Calculations on PBr3 (phosphorus(III) bromide) (Pnma, #62) with r²SCAN+D4 yield a volume of 32.8 Å³/atom.
Calculations on SnP2Se6 (P-31c, #163) with r²SCAN+rVV10 yield a density of 4.62 g/cm³, an energy above competing phases of -47 meV/atom and a cohesive energy of 3.21 eV/atom.
Calculations on AuBrF (C2/m, #12) with rev-vdW-DF2 yield a calculated band gap of 1.00 eV.
With r²SCAN+U, we obtain for CdMn2O3 (cadmium manganese oxide) (Cc, #9) a calculated least direct gap of 0.35 eV.